With GGA-PBEsol, we obtain for monoclinic AsBaGeNi$_{2}$ (C2/m) (C2/m-type order, 56% pairs of dissimilar atoms) a DOS near E$_{F}$ (about ±0.4 eV) of 0.611 states/eV per atom and a configurational energy relative to the ordered C2/m structure containing 44% unlike pairs of -7.336 meV/atom.
With PW91, we obtain for tetragonal Co$_{6}$Ga$_{2}$Mn$_{3}$Si (I4/mmm) a DOS near E$_{F}$ (about ±0.4 eV) of 0.458 states/eV per atom, a degree of spin polarisation around E$_{F}$ of 74.17 % and a largest single-site spin moment (m$_{max}$) of 2.720 μB.
Calculations on In5GaSb6 (C2/m) with r²SCAN (remark: doubtful) yield a DOS near E$_{F}$ (about ±0.4 eV) of 0.515 states/eV per atom.
Calculations on tetragonal Al$_{9}$Ni$_{2}$Pt (P4/mmm) with GGA-PBEsol yield a DOS near E$_{F}$ (about ±0.4 eV) of 0.436 states/eV per atom.
Calculations on NbZr2TiSi8 (Amm2) with GGA-PBEsol yield a DOS near E$_{F}$ (about ±0.4 eV) of 0.371 states/eV per atom.
With GGA-PBE, we obtain for orthorhombic Al$_{2}$Hf$_{2}$MnMo (Amm2) ((010)-plane biaxial strain: +2%) a DOS near E$_{F}$ (about ±0.4 eV) of 0.849 states/eV per atom, a degree of spin polarisation around E$_{F}$ of -3.46 %, a largest single-site spin moment (m$_{max}$) of 2.601 μB, a strain energy E$_{s}$ of 10.71 meV/atom and a mean in-plane stress σ$_{∥}$ (positive = tensile) of 5.027 GPa.
Calculations on monoclinic O$_{8}$Ti$_{3}$W (Cm) ((001)-plane biaxial strain: -1.6%) with PBEsol+U yield a DOS near E$_{F}$ (about ±0.4 eV) of 0.198 states/eV per atom.
With r²SCAN, we obtain for monoclinic N$_{6}$Nb$_{4}$TaZr (C2/m) ((100)-plane biaxial strain: +1%) a DOS near E$_{F}$ (about ±0.4 eV) of 0.292 states/eV per atom, a strain energy E$_{s}$ of 3.005 meV/atom and a mean in-plane stress σ$_{∥}$ (positive = tensile) of 4.562 GPa.
Calculations on HfWTi2O8 (Pmm2) (+1.5% biaxial strain in the (001) plane) with LDA yield a DOS near E$_{F}$ (about ±0.4 eV) of 0.146 states/eV per atom.
With LDA, we obtain for tetragonal LaNaO$_{4}$V (I4mm) (without spin polarization) (remark: doubtful) a DOS near E$_{F}$ (about ±0.4 eV) of 0.461 states/eV per atom.
Calculations on orthorhombic PdSi$_{3}$Ti$_{2}$ (C222) with GGA-PBE yield a DOS near E$_{F}$ (about ±0.4 eV) of 0.757 states/eV per atom.
Calculations on orthorhombic Hf$_{2}$N$_{4}$NbTi (Pmn2$_{1}$) ((001)-plane biaxial strain: -2%) with rSCAN yield a DOS near E$_{F}$ (about ±0.4 eV) of 0.325 states/eV per atom, a strain energy E$_{s}$ of 18.70 meV/atom and a mean in-plane stress σ$_{∥}$ (positive = tensile) of -13.97 GPa.
With LDA, we obtain for trigonal Bi$_{3}$S$_{2}$Sb$_{3}$Se$_{4}$ (P3m1) (under 1.5 GPa) a DOS near E$_{F}$ (about ±0.4 eV) of 0.157 states/eV per atom.
Calculations on trigonal AlAs$_{3}$Ni$_{4}$ (P$\bar{3}$m1) (P$\bar{3}$m1-type order, 25% pairs of dissimilar atoms) with GGA-PBEsol yield a DOS near E$_{F}$ (about ±0.4 eV) of 0.519 states/eV per atom and a ΔE vs. P$\bar{6}$m2 order of 0.107 meV/atom.
Calculations on monoclinic MoReTe$_{4}$ (C2/m) (+2.4% axial strain along [010] at fixed cross-section) with optB88-vdW yield a DOS near E$_{F}$ (about ±0.4 eV) of 0.425 states/eV per atom.
Calculations on hexagonal Co$_{6}$Ge$_{6}$Zr (P6/mmm) ((0001)-plane biaxial strain: +3%) with GGA-PBE yield a DOS near E$_{F}$ (about ±0.4 eV) of 0.787 states/eV per atom, a strain energy E$_{s}$ of 20.98 meV/atom and a mean in-plane stress σ$_{∥}$ (positive = tensile) of 7.995 GPa.